amorphous Si3N4 with 4.3 NH2 and 4.3 NH per nm², reaction N-H* + Ru(EtCp)2 → N-Ru(EtCp)* + EtCpH (Ru(EtCp)2 = bis(ethylcyclopentadienyl)ruthenium) at a full inhibitor layer of butyltrihydroxysilane (bound by Si(nBu)(OH)3 + NH2* → SiC4H11O3* + NH3; 3.4 per nm²), less one molecule per cell,, 1.16 nm² cell, gas at 10 Pa by transition-state theory on r²SCAN+rVV10 (remark: not checked against measurements; an unconfirmed saddle; its edge-sharing tetrahedra may be unusually reactive; one patch of a glass that a learned potential made; the reference layer relaxed to a lower form; the separated products may be too high; the slab has a lower form; with estimated vibrations) -> log10 of the site-normalised net rate (s⁻¹) at 150 °C, parallel reactions not considered -28.8, log10 of the site-normalised net rate (s⁻¹) at 250 °C, parallel reactions not considered -23.5, log10 of the site-normalised net rate (s⁻¹) at 350 °C, parallel reactions not considered -19.9
glassy InGaZnO$_{4}$, O atom (bonded to 2 In and 1 Ga; 3.80 Å from the defect) at an O vacancy (charge 0; the missing O was bonded to 3 In; nearest metals In at 1.7 Å, In at 1.8 Å, In at 2.1 Å, Zn at 3.1 Å and In at 3.2 Å) by r2SCAN meta-GGA (remark: such values missed their lab check; a learned potential made the glass) -> C_Q(¹⁷O) 5.68 MHz, η$_{Q}$ 0.62
I-loss channel forming MoO$_{2}$I⁻ in DEA to gaseous MoO$_{2}$I$_{2}$ by ωB97M-V//ωB97X-D3(BJ) (remark: not checked against measurements; unsure, as CCSD(T) disagrees) -> reaction threshold energy from thermochemistry at 0 K -0.15 eV
neutral complex [Sn(C$_{3}$H$_{2}$O$_{4}$)(H$_{2}$O)$_{2}$] in water, distorted seesaw, singlet, ligand bound by 2 carboxyl O; ligand, in any protonation state: malonate by B3LYP-D4/C-PCM with no outer waters -> length of the shortest bond between Sn and a carboxyl O of the ligand 2.159 Å, greatest interatomic distance between tin and a carboxyl oxygen bonded to it 2.201 Å, length of the shortest Sn–OH₂ bond 2.359 Å, longest Sn–O(H2O) bond 2.719 Å